Calculated properties

formula; space group; functional; remark; alloy formation enthalpy from the P4mm parent compounds BaTiO3 and SrTiO3 [meV atom⁻¹]
BaSrTi2O6; I4mm; PBE; doubtful: the cell and its end members may not have kept one structure; 6.787